{"formula": "gaseous AsMe2(OEt)", "xc": "PBE0-D3(BJ)", "As-C bond distance, center to ligand [Å]": 1.957, "As-O bond distance, center to ligand [Å]": 1.807, "intrinsic atomic orbital charge on the central As [e]": 0.79, "atoms-in-molecules (AIM) charge of the central As atom [e]": 1.19}